Computed values

TaGaBi₂O₇ (Imma, orthorhombic) | r²SCAN | mean Bader charge on bismuth atoms 2.02 e | mean Bader charge on gallium atoms 2.02 e | mean Bader charge on tantalum atoms 3.03 e | mean Bader charge on oxygen atoms -1.30 e
NbNi2Rh6 (C2/m) | r²SCAN | mean Bader charge on niobium atoms 1.46 e | mean Bader charge on nickel atoms 0.05 e | mean Bader charge on rhodium atoms -0.26 e
Ba5AgIn2 (I4/mcm) | r²SCAN | mean Bader charge on barium atoms 0.96 e | mean Bader charge on silver atoms -1.50 e | mean Bader charge on indium atoms -1.61 e
C8H5NiS5 (P21) | r2SCAN+rVV10 | mean Bader charge on nickel atoms 0.68 e | mean Bader charge on carbon atoms -0.25 e | mean Bader charge on hydrogen atoms 0.11 e | mean Bader charge on sulfur atoms 0.16 e
Rh₂Ta₄N (Fd-3m, cubic) | r²SCAN | mean Bader charge on tantalum atoms 1.21 e | mean Bader charge on rhodium atoms -1.49 e | mean Bader charge on nitrogen atoms -1.88 e
CsKN₂O₆ (C2/c, monoclinic) | r²SCAN | mean Bader charge on cesium atoms 0.92 e | mean Bader charge on potassium atoms 0.91 e | mean Bader charge on nitrogen atoms 0.88 e | mean Bader charge on oxygen atoms -0.60 e
AuLaGe (P6₃mc, hexagonal) | r²SCAN | mean Bader charge on lanthanum atoms 1.65 e | mean Bader charge on gold atoms -1.06 e | mean Bader charge on germanium atoms -0.59 e
CuSc₄C₂Sb (P-6m2, hexagonal) | r²SCAN | mean Bader charge on scandium atoms 1.64 e | mean Bader charge on copper atoms -1.13 e | mean Bader charge on carbon atoms -2.22 e | mean Bader charge on antimony atoms -0.99 e
Rb4H2ClF (P2/m) | r2SCAN+rVV10 | mean Bader charge on rubidium atoms 0.82 e | mean Bader charge on hydrogen atoms -0.77 e | mean Bader charge on chlorine atoms -0.84 e | mean Bader charge on fluorine atoms -0.89 e
NICl (P2₁/c, monoclinic) | r2SCAN+rVV10 | mean Bader charge on nitrogen atoms -0.01 e | mean Bader charge on iodine atoms 0.38 e | mean Bader charge on chlorine atoms -0.37 e
AlGa₄Zn₅ (Pmmn, orthorhombic) | r²SCAN | mean Bader charge on zinc atoms -0.08 e | mean Bader charge on gallium atoms -0.13 e | mean Bader charge on aluminum atoms 0.92 e
Ca4TaN4 (P-1) | r²SCAN | mean Bader charge on calcium atoms 1.39 e | mean Bader charge on tantalum atoms 2.28 e | mean Bader charge on nitrogen atoms -1.88 e
Zn₂Au₈Mg (C2/m, monoclinic) | r²SCAN | mean Bader charge on magnesium atoms 1.66 e | mean Bader charge on gold atoms -0.38 e | mean Bader charge on zinc atoms 0.67 e
In₃Zr (I4/mmm, tetragonal) | r²SCAN | mean Bader charge on zirconium atoms 1.15 e | mean Bader charge on indium atoms -0.38 e
NaPH₂Se₂ (C2/m, monoclinic) | r2SCAN+rVV10 | mean Bader charge on sodium atoms 0.85 e | mean Bader charge on phosphorus atoms 1.42 e | mean Bader charge on hydrogen atoms -0.51 e | mean Bader charge on selenium atoms -0.62 e
InMnTeO₆ (Pc, monoclinic) | r2SCAN+U | mean Bader charge on manganese atoms 1.91 e | mean Bader charge on indium atoms 2.05 e | mean Bader charge on tellurium atoms 3.44 e | mean Bader charge on oxygen atoms -1.23 e
Zn₁₃Mg₃ (Amm2, orthorhombic) | r²SCAN | mean Bader charge on magnesium atoms 1.55 e | mean Bader charge on zinc atoms -0.36 e
HgMgBr₄ (R-3m, rhombohedral) | r2SCAN+rVV10 | mean Bader charge on magnesium atoms 1.71 e | mean Bader charge on mercury atoms 0.76 e | mean Bader charge on bromine atoms -0.62 e
TiVMn (Imma) | r²SCAN | mean Bader charge on titanium atoms 1.17 e | mean Bader charge on vanadium atoms -0.07 e | mean Bader charge on manganese atoms -1.10 e
Mn12O7F17 (P1) | r2SCAN+U | mean Bader charge on manganese atoms 1.81 e | mean Bader charge on oxygen atoms -1.16 e | mean Bader charge on fluorine atoms -0.80 e
strontium gallium tantalate (I4/m, tetragonal) | r²SCAN | mean Bader charge on strontium atoms 1.63 e | mean Bader charge on gallium atoms 2.04 e | mean Bader charge on tantalum atoms 2.98 e | mean Bader charge on oxygen atoms -1.38 e
Nb₂PbRb₂O₇ (Imm2, orthorhombic) | r²SCAN | mean Bader charge on rubidium atoms 0.85 e | mean Bader charge on lead atoms 1.43 e | mean Bader charge on niobium atoms 2.80 e | mean Bader charge on oxygen atoms -1.25 e
ZrIn₃F₇ (P1, triclinic) | r2SCAN+rVV10 | mean Bader charge on indium atoms 0.90 e | mean Bader charge on zirconium atoms 2.86 e | mean Bader charge on fluorine atoms -0.79 e
AlY₂S (Cmcm, orthorhombic) | r²SCAN | mean Bader charge on yttrium atoms 1.57 e | mean Bader charge on aluminum atoms -1.47 e | mean Bader charge on sulfur atoms -1.68 e